Calculated properties

We ran DFT (PBEsol) on Mn2RuPtAs2 (No. 31) and found that its formation energy is -0.15 eV per atom.

When LiOH (No. 129) (-1.5% uniaxial strain along [100]) is calculated with MACE-MPA-0+D3(BJ) (machine-learned potential), the energy relative to the unstrained cell is 0.289 meV/atom and the uniaxial stress, positive in tension is -0.705 GPa.

When a 2D slab of HfZr2Se6 is calculated with DFT (PBEsol), the electron affinity is 5.15 eV.

We ran PBEsol+D3 on CuInO2 (No. 99) (remark: doubtful: it includes the strain energy of another functional's geometry) and found that its formation energy is -0.74 eV per atom.